DFT results

formula; symmetry; case; method; result
ScZr3Te4; #164; -; r²SCAN+rVV10; "modulus of rigidity 61 GPa; modulus of elasticity in tension 150 GPa"
GdFe3O6; #14; -; HSE06, on the structure from r²SCAN; high-frequency dielectric constant (HSE06) 5.26
NaBaTiNbO6; R3m; -; r²SCAN+rVV10; cell volume per atom 12.6 Å³/atom
orthorhombic LaGaO3; -; wavelength: 193, thickness: 2000, diameter: 50, bias: 3, gap: HSE06, bands: semilocal; AMSET (on r²SCAN's bands); "μn (photodiode) 69.5 cm2/V·s; mobility μp of holes in the photodiode material 6.7 cm2/V·s"